According to rev-vdW-DF2//r²SCAN+rVV10, the etch step (*N)2(*NH)SiCl + HF(g) + HF(g) → (*N)2SiClF + *NH2 + HF(g) (HF breaking the Si-N back bond (to *NH), with a second HF as the proton's relay) on β-Si3N4(0001) with 6.0 × 10¹⁴ Cl/cm² and 6.0 × 10¹⁴ NH/cm² (cell area 1.50 nm²) (remark: not checked against measurements) has a coadsorption energy E_coads of both reactant molecules (negative = bound) of -0.49 eV.
At the r2SCAN level, a Ga atom (with a share of the trapped electrons; neighbours O at 1.88, 1.91 and 1.93 Å; nearest metal In at 2.66 Å; 1.38 Å from the defect) at an O vacancy (charge 0; the missing O was bonded to 1 In and 2 Ga; nearest metals Ga at 1.4 Å, In at 2.0 Å, Ga at 2.7 Å, Ga at 2.9 Å and Ga at 3.3 Å) in a-In-Ga-O (cation ratio In:Ga = 1:5) (remark: not checked against measurements; a learned potential made the glass; with the core hole its sign may differ) shows an initial-state Ga 1s core-level binding energy shift relative to the Ga average in the defect-free film of 0.06 eV and an initial-state contribution to the Ga 1s binding energy shift, referenced to the same atom with no defect present of 0.13 eV.